First-principles data

1. HfTiN (Pmn2_1), ε = +3.6% along [010], all other strain components zero: PBE average nearest-neighbor distance ⟨dNN⟩ 2.156 angstrom, minimum distance from Hf to its nearest neighbors 2.242 angstrom, maximum distance from Hf to its first-shell neighbors 2.284 angstrom
2. Pt2Ge3 (P-3m1), constrained to the Ni2Ge3 lattice: PBE average nearest-neighbor distance ⟨dNN⟩ 2.472 angstrom, average distance from the Pt site to its 11 nearest neighbors 2.724 angstrom
3. ordered In0.75Al0.25As (Amm2), constrained to the In3AlSb4 lattice: PBE average nearest-neighbor distance ⟨dNN⟩ 2.767 angstrom, average distance from the As site to its 4 nearest neighbors 2.830 angstrom
4. ordered Zr0.5Ti0.5Ge (Pmma), +3% [010]/[001] shear strain: PBEsol average nearest-neighbor distance ⟨dNN⟩ 2.694 angstrom, minimum distance from Ge to its nearest neighbors 2.694 angstrom, maximum distance from Ge to its first-shell neighbors 3.077 angstrom
5. Sn2Ge2Se3Te3 (Cm), on the lattice of Pb2Ge2Se3Te3: LDA average nearest-neighbor distance ⟨dNN⟩ 2.765 angstrom, average distance from the Sn site to its 6 nearest neighbors 2.919 angstrom
6. Ba2AlNbO6 (P4/mmm), constrained to the Ba2FeNbO6 lattice: PBEsol average nearest-neighbor distance ⟨dNN⟩ 2.137 angstrom, average distance from the Al site to its 6 nearest neighbors 2.032 angstrom
7. Bi2Te2Se, isolated sheet, in-plane strain: +2%, biaxial: PBEsol average nearest-neighbor distance ⟨dNN⟩ 3.055 angstrom, vertical distance between the top and bottom atoms 7.049 angstrom, minimum distance from Bi to its nearest neighbors 3.046 angstrom, maximum distance from Bi to its first-shell neighbors 3.088 angstrom
8. ordered Hg0.5Zn0.5Se (P3m1), +1.5% [11-20]/[1-100] shear strain: PBEsol average nearest-neighbor distance ⟨dNN⟩ 2.501 angstrom, minimum distance from Se to its nearest neighbors 2.442 angstrom, maximum distance from Se to its first-shell neighbors 2.628 angstrom
9. Co2PBi (P-6m2), on the lattice of Co2PSb: PBEsol average nearest-neighbor distance ⟨dNN⟩ 2.318 angstrom, average distance from the Bi site to its 6 nearest neighbors 2.502 angstrom
10. matlockite-type BaFCl, ε = +1% along [110], all other strain components zero: PBE average nearest-neighbor distance ⟨dNN⟩ 2.875 angstrom, minimum distance from Ba to its nearest neighbors 2.685 angstrom, maximum distance from Ba to its first-shell neighbors 2.685 angstrom
11. LiBeP (P4/nmm), +1.5% equibiaxial strain in (001), other strain components zero: PBE average nearest-neighbor distance ⟨dNN⟩ 2.359 angstrom, minimum distance from P to its nearest neighbors 2.244 angstrom, maximum distance from P to its first-shell neighbors 2.244 angstrom
12. ZrNbHf2Si4 (Pmmm), constrained to the ZrNbMo2Si4 lattice: PBEsol average nearest-neighbor distance ⟨dNN⟩ 2.570 angstrom, mean radius of the first coordination shell around the hafnium site 2.769 angstrom
13. MnS (R-3m), +3.6% biaxial strain in the (0001) plane, other dimensions held: PBEsol average nearest-neighbor distance ⟨dNN⟩ 2.581 angstrom, minimum distance from S to its nearest neighbors 2.581 angstrom, maximum distance from S to its first-shell neighbors 2.581 angstrom
14. Nb2ZrPdSi4 (Pm), constrained to the Nb2TiPdSi4 lattice: PBEsol average nearest-neighbor distance ⟨dNN⟩ 2.518 angstrom, average distance from the Zr site to its 11 nearest neighbors 2.753 angstrom
15. cubic Cs2AgInBr6, constrained to the Cs2AgBiBr6 lattice: PBEsol average nearest-neighbor distance ⟨dNN⟩ 2.991 angstrom, average distance from the In site to its 6 nearest neighbors 2.734 angstrom
16. B2NAs (P-6m2), on the lattice of B2NP: rev-vdW-DF2 average nearest-neighbor distance ⟨dNN⟩ 1.687 angstrom, average distance from the As site to its 3 nearest neighbors 1.687 angstrom
17. LaGdV2O8 (I-4m2), on the lattice of GdErV2O8: PBE average nearest-neighbor distance ⟨dNN⟩ 1.812 angstrom, average distance from the La site to its 8 nearest neighbors 2.437 angstrom
18. Sn2GeSi (Pmm2), +1% uniaxial strain along [001], other dimensions held: PBE average nearest-neighbor distance ⟨dNN⟩ 2.595 angstrom, minimum distance from Ge to its nearest neighbors 2.524 angstrom, maximum distance from Ge to its first-shell neighbors 2.687 angstrom
19. W2As3 (C2/m), ε = +1.6% along [100], all other strain components zero: PBE average nearest-neighbor distance ⟨dNN⟩ 2.550 angstrom, minimum distance from W to its nearest neighbors 2.550 angstrom, maximum distance from W to its first-shell neighbors 2.908 angstrom
20. Ru2Si (Pnma), constrained to the Ni2Si lattice: PBEsol average nearest-neighbor distance ⟨dNN⟩ 2.287 angstrom, average distance from the Ru site to its 13 nearest neighbors 2.520 angstrom
21. ordered Hf0.625Zr0.375N (Cm), ε = -3% along [010], all other strain components zero: PBEsol average nearest-neighbor distance ⟨dNN⟩ 2.213 angstrom, minimum distance from Zr to its nearest neighbors 2.235 angstrom, maximum distance from Zr to its first-shell neighbors 2.305 angstrom
22. La2FeCoSi2 (P-4m2), -1.5% equibiaxial strain in (100), other strain components zero: PBE average nearest-neighbor distance ⟨dNN⟩ 2.545 angstrom, minimum distance from La to its nearest neighbors 3.022 angstrom, maximum distance from La to its first-shell neighbors 3.453 angstrom
23. MoAg (Cmmm), +0.75% [010]/[100] shear strain: PBEsol average nearest-neighbor distance ⟨dNN⟩ 2.622 angstrom, minimum distance from Mo to its nearest neighbors 2.622 angstrom, maximum distance from Mo to its first-shell neighbors 3.346 angstrom
24. TiReS4, isolated sheet: PBEsol average nearest-neighbor distance ⟨dNN⟩ 2.371 angstrom, vertical distance between the top and bottom atoms 3.076 angstrom, unit-cell edge length a 3.159 angstrom, lattice constant b 5.561 angstrom, average distance from the Ti site to its 6 nearest neighbors 2.403 angstrom
25. MgZn2S2Se (Imm2), constrained to the CdZn2S2Se lattice: PBEsol average nearest-neighbor distance ⟨dNN⟩ 2.396 angstrom, average distance from the Mg site to its 4 nearest neighbors 2.511 angstrom
26. NbSSe, isolated sheet: PBE average nearest-neighbor distance ⟨dNN⟩ 2.523 angstrom, vertical distance between the top and bottom atoms 3.230 angstrom, unit-cell edge length a 3.409 angstrom, average distance from the Nb site to its 6 nearest neighbors 2.547 angstrom
27. ordered AlSe0.625S0.375 (P3m1), constrained to the Ga8Se5S3 lattice: PBE+D3(BJ) average nearest-neighbor distance ⟨dNN⟩ 2.410 angstrom, average distance from the Al site to its 4 nearest neighbors 2.447 angstrom
28. La2Ni2GaAs (Imm2), +1.5% equibiaxial strain in (001), other strain components zero: PBEsol average nearest-neighbor distance ⟨dNN⟩ 2.646 angstrom, minimum distance from Ga to its nearest neighbors 2.420 angstrom, maximum distance from Ga to its first-shell neighbors 2.437 angstrom
29. ScYSi2O7 (C2), on the lattice of ScInSi2O7: PBE average nearest-neighbor distance ⟨dNN⟩ 1.725 angstrom, average distance from the Y site to its 6 nearest neighbors 2.267 angstrom
30. SrLa2HfO6 (P2_1/c), +1.2% [001]/[010] shear strain: LDA average nearest-neighbor distance ⟨dNN⟩ 2.151 angstrom, minimum distance from Hf to its nearest neighbors 2.039 angstrom, maximum distance from Hf to its first-shell neighbors 2.093 angstrom
31. HfGeSn3S5Se5 (P3m1), on the lattice of HfZrSn3S5Se5: PBE+D3(BJ) average nearest-neighbor distance ⟨dNN⟩ 2.615 angstrom, average distance from the Ge site to its 6 nearest neighbors 2.517 angstrom
32. Zr2N (P4_2/mnm), ε = +3.6% along [001], all other strain components zero: r2SCAN average nearest-neighbor distance ⟨dNN⟩ 2.267 angstrom, minimum distance from N to its nearest neighbors 2.267 angstrom, maximum distance from N to its first-shell neighbors 2.317 angstrom